| crystal | space group | theory | remark | E_f [eV atom⁻¹] | experiment |
|---|---|---|---|---|---|
| Co4 Ge1 Si3 W2 | Amm2 | SevenNet-l3i5 (machine-learned potential) | - | -0.11 | - |
| As2 Sb2 Te3 | Pm | r2SCAN+D3(BJ) | doubtful: it includes the strain energy of another functional's geometry | -0.01 | - |
| C3 Nb2 Ti1 | C2/m | SevenNet-l3i5 (machine-learned potential) | - | -0.68 | - |
| Ca4 Fe1 O5 | I4/m | r²SCAN | doubtful: the run may have ended in a false, metastable or unconverged electronic or spin state | -2.76 | - |
| Lu5 O12 Sb1 Te1 | P1 | r2SCAN+rVV10 | doubtful: it includes the strain energy of another functional's geometry | -3.11 | - |
| Al1 Ba1 In1 Pd2 | P4/nmm | PET-OMAD-S (machine-learned potential) | - | -0.64 | - |
| Mo1 Nb1 P3 Ta1 | Cm | r²SCAN | - | -0.93 | - |
| Ir1 Li4 O5 | I4/m | SevenNet-0 (machine-learned potential) | doubtful: it relaxed to a cell whose proportions differ from the given one's by over 8% | -1.50 | - |
| Cu1 Ni1 Pt7 | Imm2 | SOGGA | doubtful: it includes the strain energy of another functional's geometry | -0.03 | - |
| MgZrCo | Cmcm | rVV10 | doubtful: it includes the strain energy of another functional's geometry | -0.20 | - |
| InP (indium monophosphide) | - | PBEsol | - | -0.21 | formation enthalpy = -22 kcal/mol (sphalerite, 298 K) |
| Cu2 O7 W2 | P-1 | r²SCAN | - | -1.75 | - |